Calculated properties

| compound | symmetry | case | theory | theoretical width of the largest electronic gap close to E_F [eV] | theoretical energy gap between occupied and unoccupied states [eV] |
|---|---|---|---|---|---|
| monoclinic Na2MgZrSe4 | P2/m, no. 10 | - | RS-DDH | 1.493 | 1.493 |
| orthorhombic CsB2TaO6 | Pmn21, no. 31 | - | HSE06 hybrid DFT | 5.054 | 5.054 |
| monoclinic Cu3Ga3Se2Te4 | Cc, no. 9 | neutral tellurium-on-selenium antisite (site 2 of 2), 24-atom cell | HSE06 hybrid DFT | 1.231 | 1.231 |
| trigonal Pb5CdSe3Te3 | P3m1, no. 156 | - | DFT (PBEsol) | 0.454 | 0.454 |